{"formula": "the hcp Ti(0001) / bcc W(110) junction", "case": "listed from the bottom up, matched at 14:15 surface cells, strained by up to 1%, close-packed rows parallel", "xc": "RPBE", "remark": "the same calculation in r2SCAN missed its lab check; an idealized interface", "work of adhesion between lower Ti and upper W [J/m^2]": 4.63}
{"formula": "the hcp Ru(0001) / C40 VSi2(0001) junction", "case": "listed from the bottom up, matched at 3:1 surface cells, strained by up to 1.7%, close-packed rows parallel", "xc": "RPBE", "remark": "the same calculation in r2SCAN missed its lab check; an idealized interface", "W_ad (VSi2 on Ru) [J/m^2]": 4.27}